DFT results

Task: estimate the r2SCAN on HSE06 geometries result for a complex of a Si-for-Hf substitution and an In-for-Hf substitution (Si_Hf–In_Hf) in monoclinic HfO2 [P21/c] (charge 0, spin 1/2, about C1 symmetry, nucleus: Hf with 7 O at 2.02 to 2.33 Å, 3.54 Å from the atom with the most spin) (remark: a lower, rearranged state exists).
Answer: net unpaired spin inside the atomic Voronoi polyhedron -0.001 electrons

Task: estimate the DD-PBE0 on HSE06 geometries result for a complex of a Si-for-Hf substitution and a Ga-for-Hf substitution (Si_Hf–Ga_Hf) in ordered Hf0.5Zr0.5O2 [Pc] (polar orthorhombic phase, Hf and Zr in alternate (001) planes, charge 0, spin 1/2, about C1 symmetry, nucleus: Si with 6 O at 1.74 to 1.91 Å, part of the defect, 1.74 Å from the atom with the most spin) (remark: a lower, rearranged state exists).
Answer: net unpaired spin inside the atomic Voronoi polyhedron -0.012 electrons

Q: What does HSE06 hybrid DFT give for a Pd-for-Si substitution (Pd_Si) in 4H-SiC [P63mc] (4H polytype, charge +1, spin 1/2, on the hexagonal site of Si, about C3v symmetry, nucleus: Pd with 4 C at 2.02 to 2.09 Å, part of the defect, 2.09 Å from the atom with the most spin)?
A: The net unpaired spin inside the atomic Voronoi polyhedron is 0.256 electrons, the local s-channel spin population (PAW-sphere projection) is -0.002 electrons, the p-orbital spin population in the atom's PAW sphere is 0.039 electrons, the d-projected spin magnetization within the atom's PAW sphere is 0.168 electrons and the atomic f spin population ρf (PAW sphere) is 0.001 electrons.

Q: What does HSE06 hybrid DFT give for a complex of an Y-for-Zr substitution and a Mg-for-Zr substitution (Y_Zr–Mg_Zr) in monoclinic ZrO2 (charge 0, spin 1/2, about C1 symmetry, nucleus: Zr with 7 O at 2.06 to 2.32 Å, 2.32 Å from the atom with the most spin)?
A: The net unpaired spin inside the atomic Voronoi polyhedron is -0.004 electrons, the local s-channel spin population (PAW-sphere projection) is -0.001 electrons and the d-projected spin magnetization within the atom's PAW sphere is -0.003 electrons.

Task: estimate the r2SCAN on HSE06 geometries result for a Ni-for-Si substitution (Ni_Si) in zinc-blende Si0.5Ge0.5 (an ordered alloy, charge -2, spin 1, about C3v symmetry, nucleus: Ge with 4 Si at 2.40 to 2.41 Å, 6.05 Å from the atom with the most spin, mean of 6 alike).
Answer: net unpaired spin inside the atomic Voronoi polyhedron 0.022 electrons

Task: estimate the r2SCAN on HSE06 geometries result for a complex of a H interstitial defect and a Zr-for-La substitution (H_i–Zr_La) in hexagonal La2O3 (charge +1, spin 1/2, about C1 symmetry, nucleus: La with 7 O at 2.34 to 2.84 Å, 4.78 Å from the atom with the most spin) (remark: this charge is never the stable one).
Answer: net unpaired spin inside the atomic Voronoi polyhedron 0.006 electrons

Task: estimate the HSE06 hybrid DFT result for a complex of a substitutional In dopant and a substitutional Au dopant (In_Si–Au_Si) in diamond cubic Si (charge -1, spin 1/2, about Cs symmetry, nucleus: Au with 3 Si at 2.35 to 2.39 Å and 1 In at 2.74 Å, part of the defect, 2.38 Å from the atom with the most spin).
Answer: net unpaired spin inside the atomic Voronoi polyhedron 0.173 electrons, local s-channel spin population (PAW-sphere projection) -0.003 electrons, p-orbital spin population in the atom's PAW sphere 0.082 electrons and d-projected spin magnetization within the atom's PAW sphere 0.040 electrons

Q: What does DD-PBE0 on HSE06 geometries give for Cu on Ga's site in zinc-blende GaP [F-43m] (charge -1, spin 1/2, about C1 symmetry, nucleus: P with 4 Ga at 2.36 to 2.38 Å, 5.89 Å from the atom with the most spin, mean of 2 alike)?
A: The net unpaired spin inside the atomic Voronoi polyhedron is 0.027 electrons.